Ba2RhPd3Sb4 [P-4m2] by r2SCAN => bare plasma frequency ω_pl 3.91 eV, root mean square (RMS) electron velocity on the Fermi surface 4.96 ×10⁵ m/s, interconnect figure of merit ρλ 17.4 ×10⁻¹⁶ Ω m², smallest intraband plasma frequency 1.31 eV, ω_p,max 4.70 eV, product of bulk resistivity and mean free path (ρ_0λ) along the optimal axis 12.2 ×10⁻¹⁶ Ω m²
ordered Ge0.4375Si0.5625 [P1] by r2SCAN => conduction-band density-of-states effective mass 0.92 m_0, 300 K effective density of conduction-band states N_C 2.2e+19 cm⁻³, ΔE to next CB 0.04 eV, hole effective mass m_p* 0.29 m_0, density-of-states mass m_d* for holes 0.84 m_0, 300 K effective density of valence-band states N_V 1.9e+19 cm⁻³
bcc Hg by r2SCAN => theoretical band-gap energy (incl. SOC) 0.00 eV [lab value: Hg (solid, R-3m): band gap = 0 eV (a metal, no gap)]
RbGaThBr6 [P-31c] by r2SCAN+rVV10 shifted to the HSE06 gap => direct absorption onset at α = 1 μm⁻¹ 4.50 eV, theoretical onset–gap separation (E_onset − E_gap) 0.02 eV, direct absorption onset at α = 10 μm⁻¹ 4.65 eV, absorption coefficient at 589 nm from direct transitions 0.00 per μm, ideal solar conversion efficiency of a 0.5 micron thick PV cell without phonon-assisted absorption 0.0 %